crystal & space group & system & theory & remark & result \\
\hline
V₃.₈₃₃Ti₁.₁₆₇Te₄ & I4/m, #87 & random alloy & r²SCAN & The cell didn't keep the structure that is given, since the atoms of one kind of site moved 0.19 Å together and it was strained by 4%, so its values are those of a distorted form & average magnitude of the local V spin moment (atomic spheres) 1.94 Bohr magnetons; average magnitude of the local Ti spin moment (atomic spheres) 0.92 Bohr magnetons \\
GaInZn₄O₇ & P6₃/mmc, #194 & - & r²SCAN & - & E_f -1.77 eV/atom \\